DFT results

transition-state theory on r2SCAN+rVV10 gives the reaction OH* + Si(OH)(OtBu)3 → C12H27O4Si* + H2O (Si(OH)(OtBu)3 = tris(tert-butoxy)(hydroxy)silane) on methyl-terminated amorphous SiO2 with residual OH (2.8 Si-CH3 and 1.4 OH per nm²), a model of SiOCH (1.45 nm² supercell, gas pressure 10 Pa) (remark: this method missed its lab check on sticking probabilities; one patch of a glass that a learned potential made; the slab may have a lower form; with estimated vibrations) a log₁₀ of the Arrhenius prefactor for the surface reaction starting from the adsorbed state, in s⁻¹, at 250 °C of 11.8 and a lg(k/s⁻¹) for the reaction starting from the adsorbed state, 250 °C of -1.6.